At the r2SCAN meta-GGA level, Al1 C1 Mo1 Ta1 [P-6m2, hexagonal] shows a mean atomic volume of 14 Å3/atom.